{"compound": "Zr₂Se", "space_group": "P3̄m1, trigonal", "method": "DFT (r2SCAN)", "formation energy [eV per atom]": -0.99}
{"compound": "Ge₄SSeTe₂", "space_group": "R3̄m, rhombohedral", "method": "PET-MAD-S 1.6 (machine-learned potential)", "formation energy [eV per atom]": -0.06}
{"compound": "LaMgPd₂Zn", "space_group": "I4̄m2, tetragonal", "method": "SCAN+rVV10", "remark": "doubtful: it includes the strain energy of another functional's geometry", "formation energy [eV per atom]": -0.72}
{"compound": "InSiO₃", "space_group": "P3̄1m, trigonal", "method": "PBEsol+D3(BJ)", "formation energy [eV per atom]": -2.04}
{"compound": "SrPdAuAg", "space_group": "I4̄m2, tetragonal", "method": "DFT (r2SCAN)", "formation energy [eV per atom]": -0.36}
{"compound": "MgCdAl₄O₈", "space_group": "F4̄3m, cubic", "method": "RPA@r2SCAN", "formation energy [eV per atom]": -3.05}
{"compound": "KGaGe", "space_group": "P6₃/mmc, hexagonal", "method": "rSCAN", "formation energy [eV per atom]": -0.27}
{"compound": "Ta2SiGe3", "space_group": "C2", "method": "WC", "remark": "doubtful: it includes the strain energy of another functional's geometry", "formation energy [eV per atom]": -0.27}